DFT results

We ran TASK on a SrPdNiSb$_{2}$(100) slab (P4/nmm) (9.0 Å thin film) and found that its workfunction is 3.5 eV.

When In substituting for Cu in CuPN$_{2}$ (I-42d) (1 of 8 replaced) is calculated with PET-OMAD-S (machine-learned potential), the substitution energy is 2.2 eV.

We ran LAK on CsCdBrCl$_{2}$ (P4/mmm) and found that its harmonic mean of the directional hole effective masses is 0.620 m_0.

When Pd$_{3}$Au$_{3}$Ag$_{3}$In$_{5}$Sn (R3) is calculated with HSE06, the cell volume per atom is 20 Å³/atom.